According to PET-MAD-S 1.6 (machine-learned potential), BaAg2Br8 [I422] (+1% uniaxial strain along [110]) (remark: doubtful: it relaxed to a cell whose proportions differ from the given one's by over 8%) has a lowest q = 0 optical phonon frequency ν$_{opt}$ (minus sign if imaginary) of 21.39 1/cm.